First-principles data

According to r2SCAN, static, by perturbation theory, Au2O3 [Fdd2, #43] has a directional maximum of static d_SHG for like polarizations of 12.78 pm/V and a static powder SHG coefficient of 7.07 pm/V.
According to r2SCAN, static, by perturbation theory, KPbBP2O8 [Cc, #9] has a directional maximum of static d_SHG for like polarizations of 2.132 pm/V and a static powder SHG coefficient of 1.23 pm/V.
According to r2SCAN, static, by perturbation theory, Ba3TiTa4O15 [Pc] has a directional maximum of static d_SHG for like polarizations of 9.75 pm/V and a static powder SHG coefficient of 5.66 pm/V.
According to r2SCAN, static, by perturbation theory, Sr3TiNb4O15 [Pc, #7] has a directional maximum of static d_SHG for like polarizations of 16.71 pm/V and a static powder SHG coefficient of 10.26 pm/V.